Computed values

BaMg2LaFe in P4/mmm, +1% biaxial strain parallel to (001)
functional: AM05
calculated band-gap energy: 0.0 eV